Simulation summary

hybrid DFT (HSE06) gives Mg at the In position (Mg<sub>In</sub>) in IGZO (R3m) (1 in 4) (remark: doubtful: it includes the strain energy of another functional's geometry) a substitution energy E<sub>sub</sub> of 0.60 eV. DFT-LDA predicts that Hf at the Mn position (Hf<sub>Mn</sub>) in hexagonal Mn<sub>3</sub>Ga (1 in 18) (remark: not the ground state; doubtful: it includes the strain energy of another functional's geometry) has a substitution energy E<sub>sub</sub> of -4.89 eV. N12 gives Zn at the Fe position (Zn<sub>Fe</sub>) in Fe<sub>2</sub>PtNi (I4/mmm) (1 in 16) (remark: doubtful: it includes the strain energy of another functional's geometry) a substitution energy E<sub>sub</sub> of -0.38 eV. DFT (PBEsol) predicts that Au substituting for Pt in L11 PtCu (R-3m) (1 in 16) (remark: doubtful) has a substitution energy E<sub>sub</sub> of 0.40 eV. r2SCAN+D3(BJ) gives Zn at the Ga position (Zn<sub>Ga</sub>) in GaAl<sub>3</sub>N<sub>2</sub>P<sub>2</sub> (P3m1) (1 in 4) a substitution energy E<sub>sub</sub> of 0.28 eV. rVV10 gives Zr substituting for Sn in Hf2SnSSe5 (P3m1) (1 in 4) a substitution energy E<sub>sub</sub> of -2.54 eV. DFT (PBEsol) gives Zr at the Ti position (Zr<sub>Ti</sub>) in TiWMn<sub>4</sub> (F-43m) (1 in 4) a substitution energy E<sub>sub</sub> of 0.54 eV. N12 predicts that P at the Se position (P<sub>Se</sub>) in a sheet of TeSe<sub>2</sub> (1 in 24) (remark: doubtful: it includes the strain energy of another functional's geometry) has a substitution energy E<sub>sub</sub> of 0.89 eV. r2SCAN-L predicts that Ge at the B position (Ge<sub>B</sub>) (site 2 of 2) in strontium tetraborate (Pmn2<sub>1</sub>) (1 in 16) (remark: doubtful: it includes the strain energy of another functional's geometry) has a substitution energy E<sub>sub</sub> of 5.61 eV. hybrid DFT (HSE06) predicts that Zn substituting for Si in Mn2Ni3Si (P63/mmc) (1 in 6) has a substitution energy E<sub>sub</sub> of 1.58 eV. rVV10 predicts that Li at the Bi position (Li<sub>Bi</sub>) (next to 6 Te) in sulphotsumoite (Bi<sub>3</sub>Te<sub>2</sub>S) (1 in 18) (remark: doubtful) has a substitution energy E<sub>sub</sub> of -0.68 eV. DFT (PBEsol) predicts that Mg at the Ca position (Mg<sub>Ca</sub>) in triclinic CaGe<sub>2</sub>O<sub>5</sub> (1 in 4) has a substitution energy E<sub>sub</sub> of 1.61 eV.